| Crystal | Symmetry | Case | Theory | Remark | E_vac − E_F [eV] |
|---|---|---|---|---|---|
| Ti2As | I4/mmm | (001) surface, 21.1 Å film | PBEsol | - | 3.2 |
| Sc2Ru3Al | Cmmm | (010) surface, 6.6 Å film | LDA | - | 4.1 |
| orthorhombic TiPdSi(001) surface | Pnma | thickness t = 3.7 Å | r2SCAN | - | 3.7 |
| Pd3Te2 | - | (010)-oriented film, thickness ~11 Å, Se replacing the outermost Te atoms | r2SCAN | - | 4.9 |
| tetragonal YPd2Si2(100) surface | I4/mmm | thickness t = 12.3 Å | PBEsol | - | 4.4 |
| TiNbWAl | F-43m | (110) surface, 9.0 Å film | PBEsol | - | 4.6 |
| monoclinic FeAs4(001) surface | C2/m | thickness t = 18.6 Å | optPBE-vdW | - | 5.0 |
| CuZrP2 | P4/nmm | (100) surface, 7.1 Å film | PBEsol | - | 4.6 |
| tetragonal Sc5ZrIn4(110) surface | P4/mmm | thickness t = 4.6 Å | LDA | - | 3.4 |
| TaGeSb | - | (100) film, about 7 Å thick (on the ordered crystal's own axes), with V for the outermost Ta | r2SCAN | - | 4.4 |
| W2Mo | I4/mmm | (001) surface, 9.4 Å film | HSE06 | - | 4.0 |
| tetragonal AgCuTl2Cl6(100) surface | I4/mmm | thickness t = 10.3 Å | r2SCAN | - | 6.6 |
| orthorhombic NbVMo2B4(010) surface | Amm2 | thickness t = 6.3 Å | HSE06 | - | 4.2 |
| RhNi3Si2 | Pmc21 | (010) surface, 6.9 Å film | HSE06 | doubtful | 4.6 |
| tetragonal Hf2TaNi(110) surface | P4/mmm | thickness t = 8.8 Å | r2SCAN | - | 4.2 |
| MgCu2In | - | (110)-oriented film, thickness ~11 Å, Ag replacing the outermost Cu atoms | r2SCAN | doubtful | 4.3 |
| tetragonal Ni2AgSi(110) surface | P4/mmm | thickness t = 5.8 Å | HSE06 | - | 4.4 |
| trigonal Fe3Co2Pt(10-10) surface | P-3m1 | thickness t = 10.5 Å | HSE06 | - | 4.2 |
| monoclinic Sc2AgGa2(010) surface | C2/m | thickness t = 6.3 Å | HSE06 | - | 4.0 |
| tetragonal Sc4TiIr5(101) surface | P4/mmm | thickness t = 12.2 Å | r2SCAN+D3(BJ) | - | 3.6 |
| tetragonal GaGe2Bi(110) surface | I-42d | thickness t = 8.5 Å | WC | - | 4.3 |
| MoMn2B4 | Immm | (100) surface, 7.5 Å film | PBEsol | - | 5.1 |
| rhombohedral Sc2PTe2 | R-3m | 2D form, 2 layers thick | vdW-DF-C09 | doubtful | 5.6 |
| monoclinic Au3In2Bi2(110) surface | C2/m | thickness t = 12.2 Å | optB88-vdW | doubtful: the cells may differ in a second way, such as a distortion that only some of them made, so their differences needn't come from the stated change | 4.1 |